a-Ga-Zn-O (cation ratio Ga:Zn = 2:1), O atom (bonded to 3 Ga; 2.85 Å from the defect) at interstitial H (charge +1; as a hydroxyl; nearest metals Zn at 2.4 Å, Ga at 2.5 Å, Ga at 2.8 Å, Ga at 2.8 Å and Ga at 2.9 Å) | HSE06 on r²SCAN geometries (remark: such values missed their lab check; a learned potential made the glass; includes a lasting rearrangement of the glass) | ¹⁷O QCC (C_Q) 5.74 MHz
wurtzite GaN (space group P63mc), In on Ga's site next to Mn on Ga's site, charge +2, spin 1, about C1 symmetry, nucleus: Ga with 4 N at 1.92 to 2.05 Å, 3.19 Å from the atom with the most spin | r²SCAN on HSE06 geometries (remark: the isotropic part lacks core polarization; in a test radical the isotropic part was over 25% off the all-electron value) | ⁶⁹Ga isotropic hyperfine coupling 26.8 MHz | axial hyperfine coupling constant b of ⁶⁹Ga (with A∥ = a + 2b) 2.25 MHz
P21/c HfO2 with 3.12% of the cations replaced by Ba and 3.12% by Mo, stress-free, one quasi-random Hf30BaMoO64 cell | HSE06 on r²SCAN+rVV10 geometries (remark: not checked against measurements) | energy above the polar orthorhombic phase (Pca2_1) -50.3 meV per formula unit
bare Ge(100) slab with p(2×2) dimer buckling, O atom (bonded to C, and to Ge of the surface) of intact adsorbed acetone, coverage 0.78 per nm² | r²SCAN on r²SCAN+rVV10 geometries | ground-state Bader charge of O -1.15 e | final-state Bader charge of O, including the core-hole charge -0.71 e | ΔN_Bader of the adsorbate (core-hole state minus ground state, overestimates charge transfer) 0.48
reaction CuCl* + Al* → AlCl* + Cu* on Al/Cu-terminated θ-CuAl2(101) | rev-vdW-DF2 (remark: this method missed its lab check) | transition-state energy relative to the separately adsorbed reactants 0.40 eV
6-layer WS2 in the AbA–BcB–CaC–AbA–CaC–AbA stacking order (bottom to top), sites lettered from the bottom, anions in capitals | optB86b-vdW (remark: not checked against measurements) | unit-cell parameter frozen at the single-layer value 3.168 Å | electrostatic potential step Δφ across the slab (vacuum above minus below) -172.6 mV | out-of-plane polarization P_2D (positive upward) -1.528 pC/m
amorphous In-Ga-Zn oxide (In:Ga:Zn = 3:2:1), O atom (bonded to 1 In and 2 Ga; 2.76 Å from the defect) at an O vacancy (charge 0; the missing O was bonded to 1 In and 2 Ga; nearest metals Ga at 1.5 Å, In at 1.9 Å, Ga at 2.2 Å, Ga at 3.4 Å and Ga at 3.5 Å) | DFT-r2SCAN (remark: not checked against measurements; a learned potential made the glass; with the core hole its sign may differ) | O 1s binding energy shift in the initial-state approximation, relative to the O mean in the pristine film 0.18 eV | O 1s binding energy shift in the initial-state approximation, relative to the same atom without the defect 0.19 eV
Si, Fe_i–Au_Si complex, charge -1, spin 2, about Cs symmetry, nucleus: Si with 3 Si at 2.34 to 2.39 Å, 1 Au at 2.44 Å and 1 Fe at 2.63 Å, 2.63 Å from the atom with the most spin, mean of 2 alike | r²SCAN on HSE06 geometries (remark: the ground state is unsure; the isotropic part lacks core polarization) | isotropic HFCC of ²⁹Si -19.9 MHz | ²⁹Si dipolar hyperfine coupling T (A∥ = a_iso + 2T) -4.67 MHz
NbOI2-type HfOCl2 monolayer, in a form with no polar shift, on the polar form's lattice | DFT-PBEsol (remark: not checked against measurements; it has no polar well) | E − E_polar 0.0 meV per 8-atom cell
interfacial Ge in the Ir(111)/Ti-TiN(111) coincidence interface (Ti-terminated TiN), one solute atom per 1.02 nm², matched at 16:13 surface cells, rotated by 13.9°, TiN strained by 0.8% and 0.8% | DFT-r2SCAN (remark: not checked against measurements; an idealized interface, with no sites tried inside the TiN; the conductor would break within itself first) | fracture-surface segregation energy of a solute from a substitutional site in bulk Ir to the TiN fracture surface, negative if bound -1.27 eV
(101) surface of α-cristobalite SiO2 with 4.9 Q³ silanols/nm², band of the symmetric C-H stretch of CH2 bonded to C and Mo (one mode per cell) at the reacting site after the step O-MoCl4* + AlEt3 → O-MoEtCl3* + AlEt2Cl (earlier: MoCl5 binds at O-H and loses Cl as HCl), 1.6 nm² cell | rev-vdW-DF2 (remark: such values missed their lab check in r2SCAN+rVV10; the product may have lower forms) | harmonic frequency 2962 1/cm
adsorbed Rh(C2H4)2(acac) on rhodium (211) carrying 4.5 Si adatoms/nm², 1.78 nm² cell, acac: acetylacetonate | rev-vdW-DF2 | net QTAIM charge on the adsorbate -1.95 e | adsorbate-induced work function change -0.92 eV | ω_max of the adsorbate (harmonic) 3108 1/cm
hafnon (HfSiO4), interstitial Zn diffusion, path: the lowest for long-range travel along one line, charge 0 | DFT-PBEsol (remark: not checked against measurements) | activation energy for migration 0.36 eV | ΔVm (> 0 if the migration barrier rises under compression) -1.8 Å^3 | strain derivative of the migration barrier for biaxial strain in the (001) plane (tensile positive) -100 meV/% | strain coefficient of the migration energy under uniaxial tension along [100] -47 meV/%
beta-Si3N4 (space group P6_3/m), C_Si–C_Si complex, net spin 1 μB at charge +1 and 0 μB at charge 0, in a metastable form at charge +1 | r²SCAN + one-dimensional multiphonon theory with HSE06 coupling (remark: the pair isn't bound at some charges; from an extrapolated curve; such values missed their lab check badly, and real capture can be far faster) | direct multiphonon hole capture cross-section at 300 K, charge state 0 1.8e-15 cm²
HfN (space group Fm-3m), free-standing 1.8 nm thick (100) film, 8 atomic layers, 300 K, current along [001] | PBEsol on rescaled r²SCAN geometries (remark: not checked against measurements) | ballistic electrical conductance per unit width with a rigid -0.2 eV shift of the Fermi level 21.3 G₀/nm | ballistic electrical conductance per unit width with a rigid -0.1 eV shift of the Fermi level 21.1 G₀/nm | ballistic electrical conductance per unit width with a rigid +0.1 eV shift of the Fermi level 21.4 G₀/nm | ballistic electrical conductance per unit width with a rigid +0.2 eV shift of the Fermi level 21.7 G₀/nm
(110) facet of RuAl, Al/Ru-terminated, with adsorbed N(CH3)2, 1.01 nm² cell | RPBE//rev-vdW-DF2 (remark: not checked against measurements; at best metastable in rev-vdW-DF2; a forced packing, past saturation) | adsorbate formation energy, averaged over all adsorbates at 7.9/nm², with respect to CH4(g), NH3(g) and H2(g) 5.38 eV
clean Mo(110), band of the bend of CH bonded to two C and two Mo (mixed with the bend of CH bonded to two C and Mo; the 4th highest in wavenumber of 5 such; 2 modes per cell) at the reacting site after the step C5H5* → C5H4* + H* (earlier: Cp is adsorbed alone), 1.1 nm² cell | r²SCAN+rVV10 (remark: not checked against measurements; the product may have lower forms) | infrared band strength per cell for out-of-plane polarisation 0.6 km/mol
β-Ga2O3 (space group C2/m), Be_Ga center, on the Ga site with 4 O neighbours at a mean 1.84 Å, net spin 2 μB at charge +1 and 1 μB at charge 0 | HISS (remark: the same atoms are lower as another defect; such barriers missed their lab check, and real ones can be far lower) | Eb (Marcus), electron capture, q = +1 1.23 eV
the reaction N2H4* → NH2NH* + H* on Ru(0001) precovered with 1.3 chd per nm², 1.59 nm² cell, chd: 1,3-cyclohexadiene | r²SCAN+rVV10//rev-vdW-DF2 (remark: the same calculation in rev-vdW-DF2 missed its lab check on clean surfaces' barriers; the search may have missed a lower arrangement of the layer; any barrier to entering the layer is left out) | ETS relative to the gas-phase reactant -0.69 eV
ceria (CeO2) (space group Fm-3m), Mn on Ce's site | r²SCAN with HSE06 band edges (remark: this method missed its lab check on levels) | zero-phonon transition energy for electron capture by the q = +1 defect 1.97 eV
AlN (wurtzite), Y content 33.3% of cation sites, (0001) film at +3% biaxial strain, one quasi-random Al32Y16N48 cell, uniform polarization reversal through the layered hexagonal structure | DFT-PBEsol (remark: not checked against measurements) | energy barrier for polarization reversal 155.0 meV per formula unit | energy difference between the reversed and initial states at fixed dopant positions 0.9 meV per formula unit
CdTe (cadmium telluride), Te_i center, net spin 1 μB at charge +1 and 0 μB at charge 0 | DD-r²SCAN (remark: such barriers missed their lab check, and real ones can be far lower) | Eb (Marcus), electron capture, q = +1 1.16 eV | Marcus barrier height for hole trapping at the defect with charge 0 0.02 eV
amorphous Ga-Zn oxide (Ga:Zn = 5:1), H atom (no metal; nearest O at 2.31 and 2.46 Å) with the most spin in its sphere at an O vacancy with two H 3.8 and 4.0 Å away (charge +1; as unbonded H and H on metal; the missing O was bonded to 3 Ga; the metals nearest to the vacant site are Ga at 1.7 Å, Ga at 2.1 Å, Ga at 2.5 Å, Ga at 3.0 Å and Ga at 3.4 Å) | LAK on r²SCAN geometries (remark: a learned potential made the glass; this form is never the stable one in HSE06) | ¹H isotropic hyperfine coupling constant 1280 MHz | smallest-magnitude principal value of the ¹H hyperfine tensor 1275 MHz | ¹H HFCC (intermediate-magnitude principal component) 1281 MHz | ¹H hyperfine coupling tensor principal component (largest in magnitude) 1284 MHz
β-ZrF4(100) slab, reaction Zr(acnac)2* + 2 F* → Zr vacancy + ZrF2(acnac)2(g) (acnac = 4-iminopent-2-en-2-olate) at a top Zr atom (originally bonded to 6 F), 1.54 nm² cell | rev-vdW-DF2//r²SCAN+rVV10 (remark: not checked against measurements; a state may be metastable; crowded by its periodic images) | desorption energy (E_des) of the etch product 2.97 eV